Simulation summary

At the PBEsol level, K$_2$PdSe$_2$ (space group Cmc2$_1$) shows a mean electron mass of 0.60 electron masses.
At the r²SCAN+D3(BJ) level, Ta$_2$HfS$_2$Se$_4$ (space group P3m1) (at 2 GPa) shows a volume of 22 Å³ per atom.
At the PET-MAD-S 1.6 (machine-learned potential) level, SrPbMgH6 (space group P3m1) (remark: without LO-TO splitting) shows a top optical phonon of 1355 cm⁻¹.
According to MACE-MPA-0 (machine-learned potential), CdHg$_3$S$_2$Te$_2$ (space group R3m) (+1% uniaxial strain along [1-100]) has an energy relative to the unstrained cell of 0.375 meV/atom and a uniaxial stress, positive in tension of 0.379 GPa.